Simulation summary

When Cl on C's site in 3C-SiC (F-43m) (3C polytype, charge +2, spin 1/2, about Td symmetry, nucleus: Si with 4 C at 1.87 to 1.90 Å, 3.13 Å from the atom with the most spin, mean of 12 alike) is calculated with PBEsol on HSE06 geometries (remark: the cell is far too small for this state), the N↑ − N↓ in the atom's Voronoi cell is 0.010 electrons.

We ran PBEsol on HSE06 geometries on interstitial N in monoclinic HfO2 (P21/c) (charge 0, spin 1/2, about C1 symmetry, nucleus: Hf with 7 O at 2.09 to 2.29 Å and 1 N at 2.19 Å, 2.19 Å from the atom with the most spin) and found that its N↑ − N↓ in the atom's Voronoi cell is 0.000 electrons.

When interstitial C next to interstitial F in diamond cubic Si (Fd-3m) (charge 0, spin 1/2, about Cs symmetry, nucleus: Si with 4 Si at 2.30 to 2.37 Å, 3.4 Å from the atom with the most spin, mean of 2 alike) is calculated with r2SCAN on HSE06 geometries (remark: sensitive to the k-mesh), the N↑ − N↓ in the atom's Voronoi cell is 0.045 electrons.

We ran DD-PBE0 on HSE06 geometries on N on the O site in tetragonal rutile tin dioxide (charge +2, spin 1/2, about C1 symmetry, nucleus: Sn with 5 O at 1.94 to 2.44 Å and 1 N at 2.06 Å, 2.06 Å from the atom with the most spin) (remark: this charge is never the stable one) and found that its N↑ − N↓ in the atom's Voronoi cell is -0.006 electrons.

We ran DD-PBE0 on HSE06 geometries on the vacancy-vacancy pair (V_Si–V_N) in beta-silicon nitride (charge 0, spin 1/2, on the N site with 3 Si at a mean 1.73 Å, about Cs symmetry, nucleus: Si with 4 N at 1.63 to 1.77 Å, 4.28 Å from the atom with the most spin, mean of 2 alike) and found that its N↑ − N↓ in the atom's Voronoi cell is 0.002 electrons.

We ran PBEsol on HSE06 geometries on Zr on the Si site in α-quartz silica (charge -1, spin 1/2, about C2 symmetry, nucleus: Si with 4 O at 1.60 to 1.62 Å, 4.96 Å from the atom with the most spin, mean of 2 alike) (remark: a lower, rearranged state exists) and found that its N↑ − N↓ in the atom's Voronoi cell is 0.003 electrons.

We ran HSE on the vacancy-B pair (V_Si–B_Si) in zinc blende Si0.5Ge0.5 (an ordered alloy, charge -1, spin 1, about Cs symmetry, nucleus: Si with 4 Ge at 2.40 to 2.43 Å, 5.74 Å from the atom with the most spin, mean of 2 alike) and found that its N↑ − N↓ in the atom's Voronoi cell is 0.059 electrons, its Ns↑ − Ns↓ in the atom's PAW sphere is 0.003 electrons, its p-projected spin magnetization within the atom's PAW sphere is 0.017 electrons and its atomic d spin population ρd (PAW sphere) is 0.003 electrons.